DFT results

r2SCAN+rVV10 predicts that orthorhombic Cs2Pt3USe6 (cesium platinum uranium selenide) (space group Fmmm) has an effective density of valence states at 300 K of 7.8e+19 per cm³, a distance to the next valence band of its spin of 0.10 eV and a distance to the valence top of the other spin of 0.39 eV.